Simulation summary

compound & symmetry & method & crystal density [g/cm³] & average nearest-neighbor distance [Å] & lattice parameter a [Å] & mean distance between the bismuth site and the 8 closest atoms [Å] \\
\hline
yttrium monobismuthide & Pm-3m & DFT (r2SCAN) & 8.439 & 3.364 & 3.884 & 3.364 \\